reaction NbCp(CO)4* → Nb(cyclo[CCHCHCHCH])(CO)4* + H* on Si-terminated NbSi2(10-12) precovered with 15.6 Nb per nm², surface cell area 2.05 nm² by rev-vdW-DF2 (remark: this method missed its lab check on clean surfaces' barriers; the barrier may be too high, as the path starts above the reactants' lowest state) -> apparent activation energy relative to the gas-phase reactant -6.98 eV
bare Si(001)-2×1, band of the symmetric Si-H stretch of SiH3 bonded to Ge (one mode per cell) at the reacting site after the step SiH4(g) → SiH3* + H* (at neighbouring atoms of two dimers in one row (bare Ge and bare Ge)), cell area 2.4 nm² by DFT (PBEsol) (remark: not checked against measurements; the product may have lower forms; rough, from few k-points) -> IR intensity per cell summed over both in-plane directions 27 km/mol
a 5-atom Ru cluster on Mo(110), lowest heaped or upright form by r2SCAN+rVV10 -> shortest Ru-Ru distance in the cluster 2.46 Å, shortest adsorbate–Mo(surface) distance 2.44 Å, total Bader charge of the cluster -1.56 e, total Hirshfeld spin moment of the cluster 1.0 μB, metal–support adhesion energy of the whole cluster, with the free cluster held in its adsorbed shape (positive if bound) 16.06 eV
gaseous LaCl2(NCO) by PBE0-D3(BJ) -> molecular dipole 2.99 D, HOMO level -8.49 eV, calculated HOMO-LUMO energy gap 5.98 eV, ZPE 37.8 kJ mol⁻¹, standard molar entropy at 298 K 403 J/(mol K), harmonic frequency of the strongest IR band 2313 cm-1
AlN in the flat-layer P6_3/mmc-type hexagonal structure (planarity imposed), 66.7% of cation sites occupied by Ga, zero stress, one Ga32Al16N48 special quasirandom structure (SQS) by r2SCAN meta-GGA -> a 3.298 Å, unit-cell parameter c 4.545 Å
isolated system of one neutral gold atom and one neutral bismuth atom, lowest potential curve found, separated-atom asymptote set to zero by scalar-relativistic Hartree-Fock (remark: not checked against measurements; lacks spin-orbit coupling, which matters here) -> interaction potential at an internuclear distance of 1.2 Å 177.5 eV, interaction potential at an internuclear distance of 1.3 Å 116.7 eV, interaction potential at an internuclear distance of 1.4 Å 76.42 eV, interaction potential at an internuclear distance of 1.5 Å 49.65 eV, interaction potential at an internuclear distance of 1.6 Å 32.13 eV, interaction potential at an internuclear distance of 1.8 Å 13.06 eV
Sn on N's site in free-standing monolayer h-BN by r2SCAN+rVV10 (remark: depends on the cell's size; not checked against measurements) -> formation energy when neutral (from α-Sn and N2 gas) 8.59 eV
one Pt atom on free-standing monolayer 1H-NbS2 with one S vacancy in the upper face, at the transition state for passing through by rev-vdW-DF2 -> atom height above the monolayer mid-plane -0.24 Å, Bader effective charge of Pt, positive for electron loss -0.29 e, atomic moment of platinum by Hirshfeld analysis 0.00 μB, total spin moment M_tot 0 μB, nearest-neighbor Pt–S distance 2.31 Å, nearest-neighbor Pt–Nb distance 2.68 Å